Calculated properties

* Ir1 La1 Zn1 (space group P-6m2), +0.8% uniaxial strain along [1-100]: r2SCAN average strain perpendicular to the loading direction -0.398 %
* chalcopyrite AgAlSe<sub>2</sub>, +2% uniaxial strain along [001]: r2SCAN average strain perpendicular to the loading direction -0.789 %